Calculated properties

When MgSn4As5 (space group P3m1) is calculated with r2SCAN+rVV10, the mean Bader effective charge QB of Mg is 1.59 e, the mean Bader effective charge QB of Sn is 0.71 e and the mean Bader effective charge QB of As is -0.88 e.